r²SCAN predicts that C segregated to the coincidence interface between Rh(111) and N-terminated wurtzite AlN(000-1) (preferred site, area per solute 0.75 nm², surface cell ratio 4:3, relative rotation 30°, residual AlN strain -0.1% / -0.1%) (remark: an idealized interface, with no sites tried inside the AlN) has a shortest C-N distance from the solute of 1.36 Å, a Bader charge of the C solute of 0.12 e and a Voronoi volume of the C solute of 8.5 Å³.

harmonic transition-state theory on optB88-vdW//rev-vdW-DF2 gives the conversion of adsorbed WOCl4 and adsorbed SiCl3 into adsorbed WOCl3 and adsorbed SiCl4 on Si-terminated tetragonal WSi2(112) (remark: the same calculation in rev-vdW-DF2 missed its lab check on barriers; a lower path, on which other bonds change too, may exist; the barrier may be far too high, as the path may not begin at the reactant's lowest pose; further bonds break past the saddle) a log10 of the forward rate constant in s⁻¹ (200 °C, per site at unit coverages) of -14.1, a log10 of the forward rate constant in s⁻¹ (300 °C, per site at unit coverages) of -9.4 and a log10 of the forward rate constant in s⁻¹ (400 °C, per site at unit coverages) of -6.1.

ωB97M-V//ωB97X-D3(BJ) gives the gas-phase dissociative electron attachment e⁻ + OF → O⁻ + F (remark: not checked against measurements) a thermochemical threshold energy at 0 K of 0.82 eV.

r²SCAN with semicore states gives a Ga atom (bonded to 4 O at 1.81 to 1.89 Å) in amorphous gallium zinc oxide with an atomic Ga:Zn ratio of 5:1 (pristine, quenched model 2) (remark: such values missed their lab check; a learned potential made the glass) a quadrupole coupling C_Q of ⁷¹Ga of 33.1 MHz.